Calculated properties

amorphous HfO2 with 6.7×10¹⁴ OH/cm², reaction O-H* + GaMe3 → O-GaMe2* + CH4 (GaMe3 = trimethylgallium) at a full inhibitor layer of aniline (bound by aniline + OH* → C6H6N* + H2O; 4.2 per nm²), surface cell area 1.19 nm² | HSE06-D3(BJ)//r2SCAN+rVV10 (remark: not checked against measurements; one patch of a glass that a learned potential made) | TS energy relative to separated reactants: 0.83 eV | Ea from the adsorbed state: 1.41 eV | change in transition-state energy due to the inhibitor (inhibited − uninhibited, most favorable site on each): 1.42 eV | final-state energy with products adsorbed, relative to reactants at infinite separation: -1.15 eV | ΔE_rxn (separated reactants → separated products): -1.00 eV
TiN(111) ending in a complete oxygen layer at the would-be nitrogen sites, with every third O atom bonded to H, reaction Ru(tmm)(CO)3 → Ru(tmm)(CO)2* + CO (Ru(tmm)(CO)3 = tricarbonyl(trimethylenemethane)ruthenium) at a full inhibitor layer of 3-hexyne (bound by hexyne + H* → C6H11*; 3.1 per nm²), less one molecule per cell,, surface cell area 1.62 nm² | optB88-vdW//r2SCAN+rVV10 (remark: not checked against measurements; a spectator ligand has slipped on or left its metal; from a constrained structure, not a true saddle; the true top may be higher) | TS energy relative to separated reactants: 2.27 eV | Ea from the adsorbed state: 2.92 eV | change in transition-state energy due to the inhibitor (inhibited − uninhibited, most favorable site on each): 1.36 eV